DFT results

We ran r2SCAN+rVV10 on the AcIn$_3$ (111) surface in Pm$\bar{3}$m and found that its surface energy γ is 0.8 J/m^2. When the (110) surface of LaIrSi in P213 is calculated with r2SCAN, the surface energy γ is 1.4 J/m^2. When AcPd$_2$Si$_2$ in I4/mmm is calculated with r2SCAN, the E$_{form}$ is -0.9 eV atom⁻¹. We ran the study of a defect (r2SCAN+rVV10, against HSE06's band edges) on the hydrogen interstitial in palladium thiophosphate in P$\bar{3}$m1 and found that its defect formation enthalpy at mid-gap E$_F$ under the growth conditions most favourable to the defect is 1.20 eV. We ran our DFT code (PBEsol) on Si: silicon with 1 As added and 2 Si removed, structure dc12d5 and found that its energy difference ΔE with respect to the starting configuration is -0.74 eV. When tetragonal BiOCl in P4/nmm is calculated with r2SCAN+rVV10, the highest hole effective mass in any crystal direction is 6.43 m_0, the energy separation between the highest and second-highest valence bands at the VBM k-point is 0.33 eV, the smallest splitting between the lowest and next conduction bands near the conduction band minimum is 0.47 eV and the minimum splitting between the top two valence bands near the VBM is 0.00 eV. When Se in Al24Ga24N48 is calculated with VASP (PBEsol, Makov-Payne), the depth of the thermodynamic transition level ε(+/−) is -0.668 eV, the U parameter of the defect centre is 1.42 eV and the optical ionization energy is -0.0778 eV. When AcRhSi in P213 is calculated with r2SCAN, the volume per atom is 23 Å^3/atom. We ran r2SCAN+rVV10 on CClLu in C2/m and found that its ρ is 6.71 g/cc, its E$_{hull}$ (compound itself excluded from the hull) is 91 meV atom⁻¹, its cohesive energy per atom is 6.01 eV atom⁻¹ and its density of states at the Fermi level is 0.21 per eV per atom. When Ir supported on Rh-covered Pt(111) under an external strain of +0.5% is calculated with our DFT code (PBE), the ε$_d$ is -2.14 eV, the lowest exchange energy E$_{ex}$ with the second layer is 0.06 eV, the OH adsorption energy minus the scaling prediction is 0.08 eV and the overpotential for O₂ reduction is 1.18 V. We ran r2SCAN+rVV10 on ThCu2Sn2 in P4/nmm and found that its calculated bandgap is 0.0 eV. When the HO–Si(μ-CH$_2$)Si–H surface dimer (strain ε = +1.5%) is calculated with VASP (PBE, half hole), the ΔE$_B$(Si 2p) of the right atom is 0.66 eV. When Sn2SeS in P21/m is calculated with rev-vdW-DF2, the total magnetic moment per atom is 0.0 μB/atom. We ran our DFT code (r2SCAN) on as-grown Si:Ga (Ga concentration 10^20 cm⁻³, growth at 650 °C) (remark: an upper limit) and found that its log10(compensating charge concentration [cm^-3]) is 12. When O$_4$Sc$_2$Zn spinel is calculated with r2SCAN, the electronic contribution to the dielectric constant is 4.15, the lowest zone-center optical phonon frequency is 117 1/cm and the maximum phonon frequency ω$_{max}$ at Γ (with NAC) is 673 1/cm. When marcasite-type iron diselenide in Pnnm is calculated with r2SCAN+rVV10, the ρ is 7.28 g/cc and the cohesive energy per atom is 3.78 eV atom⁻¹. Experimentally, it has a density of 7.134 g/cm³ (300 K). We ran our DFT code (PBE) on AlIn3P4 on AlGa3As2Sb2 at −0.5% strain, anion first, with Zn–Se pairs (remark: positive if it keeps its carrier in the second material) and found that its conduction band edge offset is -0.272 eV. We ran r2SCAN on Pd$_2$PtReRh in P$\bar{3}$m1 (remark: the magnetic order is undecided) and found that its total magnetic moment per atom is 0.1 μB/atom. When Cu$_2$Sn$_2$U in P4/nmm is calculated with r2SCAN, the maximum local moment m$_{max}$ is 2.74 μB, the saturation magnetization is 0.00 T, the absolute DOS spin polarization at E$_F$ is 0.0 % and the energy of the lowest non-ferromagnetic order relative to the ferromagnetic state is -5 meV per magnetic atom. When the CaPtSi$_2$Zn (110) surface in I4mm is calculated with r2SCAN, the E$_{vac}$ − E$_F$ is 3.7 eV. When as-grown Ge:Ga (Ga concentration 10^20.05 cm⁻³, growth at 750 °C) is calculated with VASP (PBEsol with hybrid band edges) (remark: in holes, at the solubility limit), the log10 doping limit (cm⁻³) is 20.54. When Li2AuGa3 in P3m1 is calculated with r2SCAN, the ρ is 6.98 g/cc, the E$_{hull}$ (compound itself excluded from the hull) is 30 meV atom⁻¹, the cohesive energy per atom is 2.89 eV atom⁻¹ and the density of states at the Fermi level is 0.23 per eV per atom. When SiC: 4H-SiC with 3 C and 1 H added, and 1 Si removed, in charge state +1, structure b03eb7 is calculated with our DFT code (PBEsol), the energy difference ΔE with respect to the starting configuration is -10.00 eV. When TlScS2 in P63/mmc is calculated with HSE06, the calculated E$_g$ (direct) is 2.64 eV. When HgO$_9$P$_3$Y in P$\bar{6}$c2 is calculated with r2SCAN, the E$_{form}$ is -2.5 eV atom⁻¹. When kermesite (antimony oxysulfide) in P$\bar{1}$ is calculated with r2SCAN+rVV10, the total magnetic moment per atom is 0.0 μB/atom. When the cuprous tetrachloroaluminate (100) surface in I$\bar{4}$ is calculated with r2SCAN+rVV10, the semi-local DFT ionization potential (IP) is 6.24 eV and the electron affinity (semilocal DFT) is 3.03 eV. We ran r2SCAN on the (100) surface of Hf3P2 in Pnma and found that its E$_{vac}$ − E$_F$ is 4.0 eV. We ran PBE on the AlB2-type BaGa$_2$ (10$\bar{1}$1) surface and found that its surface energy γ is 0.6 J/m^2. When ordered CsI$_{0.25}$Cl$_{0.75}$ in Im$\bar{3}$m is calculated with an optimally tuned hybrid with spin-orbit coupling, the calculated bandgap is 7.3 eV. We ran an optimally tuned hybrid (PBE-based) on cubic antiperovskite ILi$_3$O and found that its tuned short-range Fock exchange fraction α is 28.2 % and its Wannier function spread (tuning orbital) is 1.09 Å². When LaPtGe in I41md is calculated with r2SCAN, the E$_{form}$ is -1.2 eV atom⁻¹.